Computed values

Crystal & Space group & Functional & Remark & Excess enthalpy over a mechanical mixture of Imma WSnTe$_{4}$ and Imma WSnSe$_{4}$ [meV per atom] \\
\hline
WSnTe$_{3}$Se & C2/m & optB88-vdW & doubtful: the cell and its end members may not have kept one structure & 1.388 \\